We ran r²SCAN on Zn6Al (P4/nbm, #125) and found that its plasma frequency ω_p is 7.96 eV, its RMS Fermi velocity is 12.6 ×10⁵ m/s, its resistivity–mean free path product (ρλ) is 10.3 ×10⁻¹⁶ Ω m², its ħω_p,min is 7.73 eV, its ħω_p (max) is 8.07 eV and its resistivity scaling figure of merit ρλ for the best axis is 9.98 ×10⁻¹⁶ Ω m². When Ti5Co4In (P4/mmm, #123) is calculated with r²SCAN, the plasma frequency ω_p is 3.06 eV, the RMS Fermi velocity is 3.09 ×10⁵ m/s, the resistivity–mean free path product (ρλ) is 17.8 ×10⁻¹⁶ Ω m², the ħω_p,min is 2.33 eV, the ħω_p (max) is 3.37 eV and the resistivity scaling figure of merit ρλ for the best axis is 14.4 ×10⁻¹⁶ Ω m². We ran r²SCAN+rVV10 on TaTe3 (Cmcm) and found that its plasma frequency ω_p is 3.19 eV, its RMS Fermi velocity is 4.90 ×10⁵ m/s, its resistivity–mean free path product (ρλ) is 25.0 ×10⁻¹⁶ Ω m², its ħω_p,min is 1.42 eV, its ħω_p (max) is 4.49 eV and its resistivity scaling figure of merit ρλ for the best axis is 12.9 ×10⁻¹⁶ Ω m². When LaCoPN (P4/nmm, #129) is calculated with r²SCAN, the plasma frequency ω_p is 3.55 eV, the RMS Fermi velocity is 4.32 ×10⁵ m/s, the resistivity–mean free path product (ρλ) is 17.3 ×10⁻¹⁶ Ω m², the ħω_p,min is 2.94 eV, the ħω_p (max) is 3.82 eV and the resistivity scaling figure of merit ρλ for the best axis is 14.9 ×10⁻¹⁶ Ω m². When Hf3Pd2Zn3 (P-62m, #189) is calculated with r²SCAN, the plasma frequency ω_p is 4.01 eV, the RMS Fermi velocity is 3.89 ×10⁵ m/s, the resistivity–mean free path product (ρλ) is 12.6 ×10⁻¹⁶ Ω m², the ħω_p,min is 3.08 eV, the ħω_p (max) is 5.40 eV and the resistivity scaling figure of merit ρλ for the best axis is 7.06 ×10⁻¹⁶ Ω m². When La2Rh3PtP4 (P-4m2, #115) is calculated with r²SCAN, the plasma frequency ω_p is 3.34 eV, the RMS Fermi velocity is 4.04 ×10⁵ m/s, the resistivity–mean free path product (ρλ) is 20.1 ×10⁻¹⁶ Ω m², the ħω_p,min is 1.82 eV, the ħω_p (max) is 3.89 eV and the resistivity scaling figure of merit ρλ for the best axis is 15.0 ×10⁻¹⁶ Ω m². When Sr2LaGaO (P4/mmm, #123) is calculated with r²SCAN+rVV10, the plasma frequency ω_p is 1.15 eV, the RMS Fermi velocity is 2.55 ×10⁵ m/s, the resistivity–mean free path product (ρλ) is 105 ×10⁻¹⁶ Ω m², the ħω_p,min is 0.94 eV, the ħω_p (max) is 1.24 eV and the resistivity scaling figure of merit ρλ for the best axis is 93.5 ×10⁻¹⁶ Ω m². When Mg5Ga2 (pentamagnesium digallide) (Ibam, #72) is calculated with r²SCAN, the plasma frequency ω_p is 5.08 eV, the RMS Fermi velocity is 7.76 ×10⁵ m/s, the resistivity–mean free path product (ρλ) is 15.8 ×10⁻¹⁶ Ω m², the ħω_p,min is 4.97 eV, the ħω_p (max) is 5.27 eV and the resistivity scaling figure of merit ρλ for the best axis is 14.9 ×10⁻¹⁶ Ω m². We ran r²SCAN on TiNbSnC (P63mc) and found that its plasma frequency ω_p is 4.72 eV, its RMS Fermi velocity is 4.57 ×10⁵ m/s, its resistivity–mean free path product (ρλ) is 12.0 ×10⁻¹⁶ Ω m², its ħω_p,min is 2.92 eV, its ħω_p (max) is 5.40 eV and its resistivity scaling figure of merit ρλ for the best axis is 9.25 ×10⁻¹⁶ Ω m². We ran r²SCAN on Sc7In3 (Immm) and found that its plasma frequency ω_p is 1.77 eV, its RMS Fermi velocity is 2.30 ×10⁵ m/s, its resistivity–mean free path product (ρλ) is 39.8 ×10⁻¹⁶ Ω m², its ħω_p,min is 1.61 eV, its ħω_p (max) is 2.06 eV and its resistivity scaling figure of merit ρλ for the best axis is 30.9 ×10⁻¹⁶ Ω m². When DyPd2Ge2 (I4/mmm, #139) is calculated with r²SCAN, the plasma frequency ω_p is 5.51 eV, the RMS Fermi velocity is 6.89 ×10⁵ m/s, the resistivity–mean free path product (ρλ) is 11.5 ×10⁻¹⁶ Ω m², the ħω_p,min is 4.66 eV, the ħω_p (max) is 6.91 eV and the resistivity scaling figure of merit ρλ for the best axis is 7.77 ×10⁻¹⁶ Ω m². We ran r²SCAN on Ba3YTi2O9 (P-3m1, #164) and found that its plasma frequency ω_p is 1.28 eV, its RMS Fermi velocity is 1.64 ×10⁵ m/s, its resistivity–mean free path product (ρλ) is 51.6 ×10⁻¹⁶ Ω m², its ħω_p,min is 0.74 eV, its ħω_p (max) is 1.48 eV and its resistivity scaling figure of merit ρλ for the best axis is 38.9 ×10⁻¹⁶ Ω m².